Computed values

HSE06 on r²SCAN geometries predicts that a Zn atom (bonded to 5 O; to 4 O without the defect; 2.42 Å from the defect) at interstitial H (charge -1; as a hydroxyl; nearest metals Zn at 2.2 Å, Zn at 2.4 Å, Zn at 2.4 Å, Zn at 2.5 Å and Zn at 2.6 Å) in amorphous ternary oxide containing gallium and zinc in a mole ratio of 1 to 2 (remark: such values missed their lab check; a learned potential made the glass; metals trap two of the electrons, and in HSE06 such forms are almost never as stable as charge +1; includes a lasting rearrangement of the glass) has a zinc-67 quadrupolar coupling C_Q of 16.4 MHz. LAK on r²SCAN geometries predicts that a Zn atom (bonded to 5 O; 3.83 Å from the defect) at an O vacancy (charge +2; the missing O was bonded to 1 In, 2 Ga and 1 Zn; nearest metals Zn at 2.4 Å, Ga at 2.5 Å, In at 2.8 Å, Ga at 2.9 Å and Ga at 3.5 Å) in a-In–Ga–Zn–O with cation ratio In:Ga:Zn = 3:2:1 (remark: such values missed their lab check; a learned potential made the glass) has a zinc-67 quadrupolar coupling C_Q of 12.7 MHz. HSE06 on r²SCAN geometries gives a Zn atom (bonded to 4 O; 3.22 Å from the defect) at an O vacancy (charge 0; the missing O was bonded to 4 Zn; nearest metals Zn at 1.5 Å, Zn at 1.6 Å, Zn at 1.7 Å, Zn at 2.9 Å and Zn at 3.2 Å) in a-In–Ga–Zn–O with cation ratio In:Ga:Zn = 5:1:6 (remark: such values missed their lab check; a learned potential made the glass) a zinc-67 quadrupolar coupling C_Q of 24.0 MHz. r²SCAN predicts that a Zn atom (bonded to 4 O; 3.29 Å from the defect) at interstitial H (charge -1; as a hydroxyl; nearest metals Zn at 2.4 Å, Ga at 2.5 Å, Ga at 2.5 Å, Ga at 2.6 Å and Zn at 3.3 Å) in a-In–Ga–Zn–O with cation ratio In:Ga:Zn = 2:1:3 (remark: such values missed their lab check; a learned potential made the glass; metals trap two of the electrons, and in HSE06 such forms are almost never as stable as charge +1; includes a lasting rearrangement of the glass) has a zinc-67 quadrupolar coupling C_Q of 21.4 MHz and an asymmetry parameter η of the electric field gradient tensor of 0.74.